c-indium sesquioxide, magnesium substituting for indium complexed with zinc substituting for indium (MgIn–ZnIn), q = -1, S = 1/2, 6-fold and 6-fold coordinated In sites with mean O–In distances of 2.18 and 2.19 Å, approximate C1 symmetry
functional: HSE
remark: this charge is never the stable one
combined contribution of all indium atoms to the net spin magnetisation: -0.02 electrons
combined contribution of all magnesium atoms to the net spin magnetisation: -0.01 electrons
combined contribution of all oxygen atoms to the net spin magnetisation: 1.02 electrons
combined contribution of all zinc atoms to the net spin magnetisation: 0.00 electrons